DFT results

Si(100)-(2×1), with one H on each dimer atom, etch step (*Si)2(*SiH)SiF + HF(g) + NH3(g) → (*Si)2SiF2 + *SiH2 + NH3(g) (HF breaking the Si-Si dimer bond, with NH3 as the proton's relay), 1.18 nm² cell / ωB97M-V//r2SCAN+rVV10 with a CCSD(T) cluster correction (remark: r2SCAN+rVV10 missed its lab check on barriers; a higher saddle may lie on the way; the saddle covers only a later part of the step; the saddle covers only part of the step) / activation energy of the reverse reaction, measured from the adsorbed products: 1.47 eV
gaseous Te(iPr), name: isopropyltellurium / ωB97M-V//ωB97X-D3(BJ) (remark: a structure keeps a stray imaginary mode) / change in cation energy upon geometry optimization from the neutral structure: -0.03 eV / anion energy change on optimisation from the neutral molecule's geometry: -0.04 eV
Co at the coincidence-site-lattice interface Ru(0001)/β-Si3N4(0001), most stable site, one solute atom per 1.58 nm², matched at 25:3 surface cells, rotated by 30°, Si3N4 strained by 2.6% and 2.6% / r2SCAN (remark: an idealized interface, with no sites tried inside the Si3N4) / shortest Co-Si distance from the solute: 2.21 Å / shortest Co-Ru distance from the solute: 2.46 Å / shortest Co-N distance from the solute: 3.03 Å / net atomic charge of the Co solute (Bader): -0.20 e / magnetic moment of the Co solute (Hirshfeld): 0.76 μB / Co solute Voronoi volume: 12.6 Å3
tetragonal BTO (space group P4mm), point defect W_Ba / r2SCAN with HSE06 band edges (remark: the perfect host is probably unstable at 0 K; a charge may not be stable; such peaks were too low in GaN) / peak emission energy E_em for hole capture at charge +3 (if radiative): 1.50 eV
Ru(acac)2(CO)2 adsorbed on Ru(0001) precovered with 12.6 Si per nm², 1.59 nm² cell, acac: acetylacetonate / optB88-vdW//rev-vdW-DF2 (remark: the same calculation in rev-vdW-DF2 missed its lab check on clean surfaces; the surface itself rearranges; an adsorbed state may be short-lived; the layer has a lower arrangement that the search missed; the search may have missed a lower arrangement of the layer; it binds differently on the clean surface) / change in adsorbate binding energy from the clean surface (positive = weakened, negative = strengthened): 1.77 eV
InGaZnO4 (amorphous, low density, 4.75 g/cm³), Ga atom (neighbours O at 1.86, 1.89, 1.92, 1.97 and 2.05 Å; nearest metal Ga at 2.75 Å; 4.2 Å from the defect) at interstitial H (charge 0; as H on metal; nearest metals Zn at 1.6 Å, Ga at 3.5 Å, Ga at 4.1 Å, Ga at 4.2 Å and In at 4.4 Å) / HSE06 on r2SCAN geometries (remark: a learned potential made the glass; this method's Ga and In couplings were 30 to 70% too small in two measured radicals; the isotropic part lacks core polarization; this form is never the stable one in HSE06) / ⁶⁹Ga isotropic HFC constant: -28.6 MHz / principal ⁶⁹Ga hyperfine coupling constant of smallest magnitude: -26.9 MHz / principal ⁶⁹Ga hyperfine coupling constant of intermediate magnitude: -29.3 MHz / largest-magnitude ⁶⁹Ga A-tensor principal component: -29.7 MHz
V_O filled by one H in amorphous In-Zn-O, In:Zn = 2:1, charge -1, with H bonded to In at 1.74 Å, In at 2.30 Å, and 2.74 Å from the nearest O / r2SCAN (remark: a learned potential made the glass; this method's wavenumbers just missed their lab check) / highest harmonic vibrational frequency of H: 1687 cm^-1 / q_Bader(H): -0.38 e
gas-phase dissociative ionization e⁻ + Ir(OMe) → Ir⁺ + OCH3 + 2 e⁻ / PBE0-D3(BJ)//ωB97X-D3(BJ) (remark: not checked against measurements; a ground state's spin is unsure) / thermochemical threshold at 0 K: 11.53 eV
elementary step SiFCH3* + * → SiCH3* + F* on NbSi2(10-12) with Si termination / harmonic transition-state theory on optB88-vdW//rev-vdW-DF2 (remark: the same calculation in rev-vdW-DF2 missed its lab check on barriers; the surface itself rearranges) / 200 °C forward rate constant, log10(k/s⁻¹): 9.2 / 300 °C forward rate constant, log10(k/s⁻¹): 9.8 / 400 °C forward rate constant, log10(k/s⁻¹): 10.2 / log10 of the backward rate constant in site⁻¹ s⁻¹ at 300 °C and unit coverages: 7.1
m-hafnia, fourfold O site / PBEsol / nearest-neighbor O–Hf distance: 2.13 Å / O–Hf stretching force constant for the nearest Hf atom: 4.1 eV/Å² / distance between O and its 2nd closest neighboring Hf atom: 2.15 Å / k_stretch(O–Hf) for the 2nd closest Hf atom to O: 3.5 eV/Å² / d(O–Hf) for the 3rd nearest Hf atom: 2.22 Å / O–Hf stretching force constant for the 3rd nearest Hf atom: 0.3 eV/Å²
Ga2O3 in the amorphous phase, O atom (bonded to 3 Ga; 3.36 Å from the defect) at interstitial H (charge +1; as a hydroxyl; nearest metals Ga at 2.3 Å, Ga at 2.4 Å, Ga at 2.5 Å, Ga at 2.7 Å and Ga at 3.1 Å) / r2SCAN (remark: not checked against measurements; a learned potential made the glass; without the cell's charged background, about 0.2 eV higher per unit of positive charge; with the core hole its sign may differ) / initial-state O 1s core-level binding energy shift relative to the O average in the defect-free film: -0.27 eV / initial-state contribution to the O 1s binding energy shift, referenced to the same atom with no defect present: 0.33 eV
clean (001) surface of monoclinic WO3, ordered monolayer of the alcohol C8H18O (R-OH → RO* + H*, R = octyl, H* on a surface anion) / optB88-vdW on rev-vdW-DF2 geometries (remark: this kind of calculation missed its lab check; at one density or more, protons moved, so the layer isn't quite the equation's product) / packing density with the lower energy per molecule (1.84 vs. 3.69): 3.69 molecules/nm²
dissociative ionization of gaseous ZrOI into ZrO + I⁺ + 2 e⁻ by electron impact / r2SCAN-D4//ωB97X-D3(BJ) (remark: not checked against measurements; includes a large, rough spin-orbit shift; a ground state's spin is unsure) / thermochemical threshold at 0 K: 13.91 eV
gas-phase reaction [BH2(NH2)]2 → 2 BH2(NH2) / a collision-limit estimate on CCSD(T)//PBE0-D3(BJ) (remark: not checked against measurements; at the collision or kT/h limit) / log10 k_∞ (s⁻¹), upper bound, 300 °C: 13.1 / log10 k_∞ (s⁻¹), upper bound, 400 °C: 13.1
(101) face of alpha-cristobalite SiO2 carrying 4.9 hydroxyls per square nanometre as single silanols, O atom (in C3H11HfO6Ti; bonded to Ti and Hf; accepting an H bond from O) of the adsorbed product of the step Hf-O-H* + Ti(OMe)4 → Hf-O-Ti(OMe)3* + MeOH (earlier: HfCl4 binds at O-H and loses Cl as HCl, then H2O replaces the grafted group's Cl with OH, releasing HCl (three times)), coverage 0.61 per nm² / r2SCAN ΔSCF on r2SCAN+rVV10 geometries (remark: not checked against measurements; the product may have lower forms) / core-level O 1s binding-energy shift (relative to O bonded to C and Ti in gaseous Ti(OMe)4): -0.76 eV / initial-state part of the O 1s shift (relative to O bonded to C and Ti in gaseous Ti(OMe)4): 0.51 eV / final-state (screening) part of the O 1s shift (relative to O bonded to C and Ti in gaseous Ti(OMe)4): -1.27 eV
reactant complex of the gas-phase protolysis Ru(dmpd)2 + HCOOH → Ru(HCOO)(dmpd) + Hdmpd, singlet; Hdmpd: 2,4-dimethyl-1,3-pentadiene, dmpd: 2,4-dimethylpentadienyl / ωB97X-D3(BJ) / H-C bond distance (bond that forms during the reaction): 2.28 Å / Mayer bond order (MBO) of the H–C bond created during the reaction: 0.05